formula  symmetry  system  functional  interatomic distance of the most elongated Zn-O neighbor pair at 0% applied shear strain [Å]  interatomic distance of the most elongated Zn-O neighbor pair at 1.4% applied shear strain [Å]  interatomic distance of the most elongated Zn-O neighbor pair at 3.5% applied shear strain [Å]  interatomic distance of the most elongated Zn-O neighbor pair at 7% applied shear strain [Å]  interatomic distance of the most elongated Zn-O neighbor pair at 10.5% applied shear strain [Å]  interatomic distance of the most elongated Zn-O neighbor pair at 14% applied shear strain [Å]
hexagonal zinc monoxide (ZnO)  #186  wurtzite, (10-10)[0001] shear, all other stress components relaxed  r2SCAN meta-GGA  1.982  1.982  1.982  1.983  1.985  1.988